DFT results

Crystal & Symmetry & Case & Theory & Remark & Phonon frequency at the scattering resonance [THz] \\
\hline
ZnInGaO4 & R3m & As on Ga's site, ordered model, neutral & HSE06 (partly with r²SCAN force constants) + T-matrix & not checked against measurements; the real, disordered material conducts heat much less well & 2.0 \\
cubic indium(III) phosphide & F-43m & hydrogen interstitial defect ($\mathrm{H_{i}}$), in the q = -1 charge state & HSE06 (partly with r²SCAN force constants) + T-matrix & not checked against measurements; the defect's scattering is probably a little low; a weak resonance can come from the cell's size; rough, as an atom is too loosely held to be harmonic; rough, as it relaxed to another structure than r2SCAN's; that move may be an artifact of one k-point & 0.10 \\
wurtzite gallium(III) nitride & P6$_{3}$mc & barium substituting for gallium ($\mathrm{Ba_{Ga}}$), in the q = -1 charge state & r²SCAN + T-matrix & not checked against measurements; the defect's scattering is probably a little low; a weak resonance can come from the cell's size & 2.3 \\
β-silicon carbide & - & ruthenium substituting for silicon ($\mathrm{Ru_{Si}}$), neutral charge state & r²SCAN + T-matrix & not checked against measurements & 4.5 \\